Calculated properties

crystal & space group & case & functional & remark & direction-averaged hole mass m$_h$ (harmonic mean) [mₑ] \\
\hline
defect chalcopyrite HgAl$_2$S$_4$ & - & 2 GPa & optB88-vdW & doubtful & 0.508 \\
GeO$_2$ & C222$_1$, no. 20 & (001) plane strained biaxially by +2% & GGA-PBEsol & doubtful & 4.375 \\